Calculated properties

r2SCAN meta-GGA predicts that B32Co31Fe37 metallic glass (remark: a learned potential made the glass) has a specific heat capacity in the harmonic approximation at 500 K of 0.542 J/g·K and a specific heat capacity in the harmonic approximation at 600 K of 0.554 J/g·K.
r2SCAN meta-GGA predicts that Ir39Ni52Ta9 metallic glass (remark: a learned potential made the glass; some cells are partly ordered) has a specific heat capacity in the harmonic approximation at 500 K of 0.200 J/g·K and a specific heat capacity in the harmonic approximation at 600 K of 0.202 J/g·K.
r2SCAN+rVV10 gives a-Ti0.88Bi0.12O1.94 (remark: a learned potential made the glass) a specific heat capacity in the harmonic approximation at 100 K of 0.209 J/g·K, a specific heat capacity in the harmonic approximation at 150 K of 0.330 J/g·K, a specific heat capacity in the harmonic approximation at 200 K of 0.427 J/g·K, a specific heat capacity in the harmonic approximation at 250 K of 0.500 J/g·K, a specific heat capacity in the harmonic approximation at room temperature of 0.553 J/g·K and a specific heat capacity in the harmonic approximation at 400 K of 0.622 J/g·K.
r2SCAN+rVV10 gives a-Ta0.48Ti0.27La0.25O2.115 (remark: a learned potential made the glass) a k_min(300 K) in the Cahill-Pohl model of 0.80 W/(m K), a high-temperature limit of the Cahill-Pohl minimum thermal conductivity of 0.86 W/(m K), a P-wave velocity VP of 4.32 km/s and a transverse elastic wave velocity of 2.26 km/s.
r2SCAN with HSE06's shift predicts that amorphous Hf65Zr35 oxide (remark: a learned potential made the glass) has a calculated optical gap E_opt from Tauc extrapolation of 5.273 eV and an index of refraction at 633 nm of 2.120.
r2SCAN+rVV10 gives a-Ge47Te53 (remark: a learned potential made the glass) a ρ of 5.51 g/cm³.
r2SCAN+rVV10 predicts that a-Si0.6C0.27N0.13 (2.200 g/cc) (remark: a learned potential made the glass; this method failed its lab check; its conductivities tend to be low) has an Allen-Feldman thermal conductivity at room temperature of 0.757 W/(m K) and a Dth at room temperature of 0.455 mm²/s.
r2SCAN with HSE06's shift gives a-As10Ge25Se65 (remark: a learned potential made the glass; this method failed a lab check: Tauc gap, between like materials) a calculated optical gap E_opt from Tauc extrapolation of 1.660 eV.
r2SCAN meta-GGA gives Si23Ta77 metallic glass (remark: a learned potential made the glass; this method failed its lab check) a κe + κL at 100 K of 1.73 W/(m K), a κe + κL at 150 K of 2.43 W/(m K), a κe + κL at 200 K of 3.12 W/(m K), a κe + κL at 250 K of 3.79 W/(m K), a κe + κL at 400 K of 5.85 W/(m K) and a κe + κL at 500 K of 7.26 W/(m K).
r2SCAN+rVV10 predicts that a-Si0.75Zr0.25OxNy (N/(N+O) = 0.14) (remark: a learned potential made the glass) has a specific heat capacity in the harmonic approximation at 500 K of 0.788 J/g·K and a specific heat capacity in the harmonic approximation at 600 K of 0.835 J/g·K.
r2SCAN meta-GGA predicts that a-Si0.69Y0.31OxNy (N/(N+O) = 0.29) (remark: a learned potential made the glass) has a ΔEf of -2.599 eV per atom.
r2SCAN+rVV10 predicts that amorphous In55Sn28Ga17 oxide (remark: a learned potential made the glass) has a ρ of 6.661 g/cm³, an elastic modulus of 116.398 GPa, an average cation coordination number of 5.592, a mean bond distance of 2.098 Å and an energy of formation of -1.812 eV per atom.